DFT results

amorphous InGaZnO4 (cooled at 3 K/ps), Zn atom (bonded to 5 O; 2.51 Å from the defect) at an O vacancy holding two H (charge +2; as one H on metal and a hydroxyl; the missing O was bonded to 1 In, 1 Ga and 1 Zn; nearest metals In at 2.0 Å, Ga at 2.0 Å, Zn at 2.5 Å, Zn at 2.9 Å and Ga at 2.9 Å) | HSE06 on r2SCAN geometries (remark: such values missed their lab check; a learned potential made the glass) | electric quadrupole interaction constant C_Q(⁶⁷Zn) 11.8 MHz
CH3CH2CH2* → CH3CH2CH* + H* on Rh(111) | optB88-vdW//rev-vdW-DF2 (remark: not checked against measurements) | reaction energy relative to isolated adsorbed species, without coadsorbate interactions -0.31 eV
amorphous HfO2 surface with an OH density of 6.7 nm⁻², tetrakis(dimethylamido)hafnium adsorbed on a full inhibitor layer of ethanol (bound by EtOH + OH* → C2H5O* + H2O; 5.9 per nm²), supercell area 1.19 nm², p_gas = 10 Pa | transition-state theory on rev-vdW-DF2//r2SCAN+rVV10 (remark: not checked against measurements; one patch of a glass that a learned potential made; with estimated vibrations) | log10 θeq of the intact molecule at 250 °C, neglecting reactions -9.5
bare TiSi2 (001) substrate (C54 phase), surface Ti atom (bonded to 7 Si, and to O of the adsorbate; 0.1 Å below the adsorbate-free surface's top heavy atom) beside reacted NO (split into N (on Si and Ti) and O (on Si and Ti)), surface coverage 0.64 nm⁻² | r2SCAN ΔSCF on r2SCAN+rVV10 geometries (remark: its lab check passed, but had no case like this; the thin slab distorts; the surface is metastable, as it has a lower form; its calibration, in a metal, may not carry over; other products may be lower) | EB(Ti 2p3/2) (EF = 0, calibrated to one experimental line) 453.75 eV
sulfur substituted for copper at the (112)[1-10] symmetrical tilt grain boundary in theta-CuAl2, solute swapped for a Cu atom 0.3 Å from the plane of the boundary, one per 0.83 nm² of boundary area | r²SCAN (remark: not checked against measurements; the solute relaxes over 1 Å off that site) | segregation energy relative to a substitutional site in bulk CuAl2 (negative = favorable segregation) -0.99 eV
wurtzite-type AlN with indium substituted on 12.5% and gadolinium on 12.5% of the cation sites, fully relaxed, single Al36In6Gd6N48 SQS, single domain | r2SCAN+rVV10 (remark: not checked against measurements) | piezoelectric stress constant e33 1.59 C/m² | piezoelectric stress constant e31 -0.66 C/m² | piezoelectric stress constant e15 -0.41 C/m² | e31,f -1.27 C/m²
H-covered 4H-SiC(0001) with bilayer steps, apart from the reacting sites, reaction PH3(g) → PH2* + H* (dissociative adsorption; PH2 goes to the Si atom and H to the C atom) at an atom of a step's edge and the lower terrace's nearest (bare C and bare Si), lateral cell area of 2.62 nm² | RPBE//r2SCAN+rVV10 (remark: not checked against measurements) | binding energy before reaction (negative if bound) -0.71 eV | product energy referenced to the separated reactants -2.71 eV
the gas-phase ion-pair formation e⁻ + WO2H2 → W(O)H2⁺ + O⁻ + e⁻ | B2GP-PLYP-D3(BJ)//ωB97X-D3(BJ) (remark: not checked against measurements) | thermochemical threshold at 0 K 14.56 eV
reactant complex of the gas-phase protolysis Ir(MeCp)(cod) + HI → Ir(cod)I + MeCpH, singlet; MeCpH: 1-methylcyclopentadiene, cod: 1,5-cyclooctadiene | ωB97X-D3(BJ) | S − S(separated reactants) at 298 K and 1 bar -146.2 J/(mol K) | Σq_Hirshfeld (atoms of reactant 1) 0.05 e
a-In–Ga–Zn–O with cation ratio In:Ga:Zn = 4:2:3, O atom (neighbours Zn at 1.89 Å (which has 4 O), In at 2.07 Å (4 O), In at 2.15 Å (6 O); 2.56 Å from the defect) at interstitial H (charge -1; as H on metal; nearest metals In at 1.8 Å, In at 2.0 Å, Ga at 2.8 Å, Zn at 3.3 Å and Zn at 3.4 Å) | LAK on r2SCAN geometries (remark: such values missed their lab check; a learned potential made the glass; usually not the lowest form at this charge; includes a lasting rearrangement of the glass) | nuclear quadrupole coupling constant C_Q of ¹⁷O 3.99 MHz | electric field gradient asymmetry parameter 0.02
gas-phase reaction Al(iPr-amd)Cl2 → Al(CH3)Cl2 + CH3CH(CH3)NC(CH3)NCHCH3, iPr-amd: N,N'-diisopropylacetamidinate | transition-state theory on ωB97M(2)//PBE0-D3(BJ) with Lindemann falloff (remark: the same calculation in ωB97M-V missed its lab check on main-group rates; the saddle lies below the separated products; a bond opens before this saddle, over an unknown barrier) | log10 of the upper limit to the rate constant in s⁻¹ at 300 °C in 100 Pa of N2 -11.3
cyclo[CH(SiI2)CHCHCHCH] adsorbed on Ru/Si-terminated CsCl-type RuSi(110) | rev-vdW-DF2 (remark: this method missed its lab check) | formation energy referenced to gas-phase HI, SiH4, CH4 and H2 1.78 eV
F2/Cu2O(111), clean surface, coverage 0.81 per nm², reacted: split into 2 × F (on Cu), 1 F-F bond opened | r2SCAN+rVV10 (remark: the gap nearly closes, so it's sensitive to the cell and method; distant slab atoms move, so it may depend on the cell's size; the surface is metastable, as it has a lower form) | shortest adsorbate–surface F–Cu distance 1.80 Å
C (carbon) (#227), compression ∥ [111], all other σij = 0 | r²SCAN | ΔV/V0 at a compressive strain of 24% -17.8 % | ΔV/V0 at a compressive strain of 26% -18.3 % | ΔV/V0 at a compressive strain of 27.2% -17.5 % | ΔV/V0 at a compressive strain of 27.7% -17.1 % | ΔV/V0 at a compressive strain of 28% -16.8 % | ΔV/V0 at a compressive strain of 28.5% -16.3 %
a-In–Ga–Zn–O with cation ratio In:Ga:Zn = 2:2:1, Ga atom (with a share of the trapped electrons; neighbours O at 1.87, 1.89 and 1.90 Å; nearest metal In at 2.57 Å; 3.64 Å from the defect) at interstitial H (charge -1; as a hydroxyl; nearest metals Ga at 2.3 Å, In at 2.7 Å, Ga at 2.9 Å, In at 2.9 Å and Ga at 2.9 Å) | LAK on r2SCAN geometries (remark: such values missed their lab check; a learned potential made the glass; metals trap two of the electrons, and in HSE06 such forms are almost never as stable as charge +1) | NQCC C_Q for Ga-71 -22.9 MHz | electric field gradient asymmetry parameter 0.44
a-In–Ga–Zn–O with cation ratio In:Ga:Zn = 1:3:2, O atom (bonded to 2 Ga and 1 Zn; 2.93 Å from the defect) at interstitial H (charge -1; as H on metal; nearest metals Ga at 1.6 Å, Ga at 2.5 Å, Zn at 2.8 Å, Zn at 2.9 Å and Zn at 3.4 Å) | LAK on r2SCAN geometries (remark: such values missed their lab check; a learned potential made the glass; usually not the lowest form at this charge; includes a lasting rearrangement of the glass) | nuclear quadrupole coupling constant C_Q of ¹⁷O 5.66 MHz